PBE predicts that Bi4Te2Se (R-3m) (remark: doubtful: it includes the strain energy of another functional's geometry) has an energy of formation of -0.23 eV/atom.
PBEsol gives tetragonal BiSr₂Cs₅Sb₂ (I4mm, #107) (remark: doubtful: it includes the strain energy of another functional's geometry) an energy of formation of -0.57 eV/atom.
PBEsol predicts that orthorhombic GaInN₂ (Pmc2₁, #26) has an energy of formation of -0.30 eV/atom.
PBEsol gives trigonal Ti₂ZrN₃ (P3̄m1, #164) an energy of formation of -1.92 eV/atom.